(1 1 1) tetragonal Hf2ZrSi2 surface [P4/mbm, #127] by r2SCAN meta-GGA → work function 4.15 eV